First-principles data

B16RhW15 (C2) was studied in r2SCAN meta-GGA, where its bulk modulus equals 352 GPa.